Within PBE+D3(BJ), WMo2ReS8 in P3m1 (+2% (0001) biaxial strain) (remark: doubtful) is found to have a spin polarisation in the vicinity of the Fermi level of 19.51 %.
Within GGA-PBEsol, L12 Fe$_{3}$Ga (under uniaxial strain of +3% in the [001] direction, other dimensions fixed) (remark: doubtful) is found to have a spin polarisation in the vicinity of the Fermi level of -44.48 %.
A sheet of VSnSe4 (-0.5% uniaxial strain in its plane, at right angles to a shortest lattice vector) was studied in GGA-PBEsol (remark: doubtful), where its spin polarisation in the vicinity of the Fermi level equals 51.71 % and its largest atomic spin magnetic moment equals 0.850 μB.
HfNb$_{2}$TiO$_{8}$ in Cmm2 ((010) biaxial strain, ε = +1.5%) was studied in GGA-PBEsol (remark: doubtful), where its spin polarisation in the vicinity of the Fermi level equals 49.36 %.
CeTi$_{2}$Ga$_{2}$Sb in P4mm was studied in GGA-PBE, where its spin polarisation in the vicinity of the Fermi level equals 49.44 % and its largest atomic spin magnetic moment equals 0.617 μB.
CrTi$_{4}$NbN$_{6}$ in P-3m1 (-1% strain applied along the [0001] axis) was studied in GGA-PBEsol, where its spin polarisation in the vicinity of the Fermi level equals 2.82 % and its axial stress under uniaxial loading (tensile positive) equals -3.706 GPa.
Within SCAN, La$_{2}$MnAlO$_{6}$ in P4/mmm (external pressure of 16 GPa) (remark: doubtful) is found to have a spin polarisation in the vicinity of the Fermi level of -47.04 %.
Within GGA-PBEsol, LiMg$_{6}$MnO$_{8}$ in P4/mmm (remark: doubtful: the average over energy may be far from the value at the Fermi level itself, and can even change the other way) is found to have a spin polarisation in the vicinity of the Fermi level of 46.47 %.